First-principles data

- rearranged form of bare monoclinic HfO2(001), then modified (O replaced by 2 Br: 0.9 per nm²), recoil ejection of Br from the surface, kick along the outward normal to the Br atom, which has 3 Br-Hf bonds to the surface and lies 0.69 Å below the highest atom, 1.06 nm² cell at 0 K: r2SCAN+rVV10 on r2SCAN geometries (remark: not checked against measurements) neutral Br removal energy at frozen geometry 5.71 eV
- OH-terminated amorphous SiO2 (4.1 OH nm⁻²), reaction (O)2Sn(NMe2)2* + H2O → (O)2Sn(NMe2)(OH)* + HNMe2 (co-reactant's ligand exchange; following O-H* + Sn(NMe2)4 → O-Sn(NMe2)3* + HNMe2 and then O-H* + O-Sn(NMe2)3* → (O)2Sn(NMe2)2* + HNMe2; the grafted Sn is bonded to two O of the surface), A_cell = 1.45 nm²: RPBE//r2SCAN+rVV10 (remark: r2SCAN+rVV10 missed its lab check on barriers; one patch of a glass that a learned potential made) activation energy Ea measured from the adsorbed state 0.87 eV, ETS relative to the separated reactants 0.66 eV, ΔE‡_rev (adsorbed products → TS) 1.64 eV, effective barrier with desorption included (largest climb from any state to a later one along the reaction path) 0.87 eV